{"compound": "wurtzite-stannite Cu2CdSiS4", "system": "tin on the copper site (Sn(Cu)), on 1 of 8 sublattice sites", "method": "DFT (PBEsol)", "substitution energy [eV]": 2.33}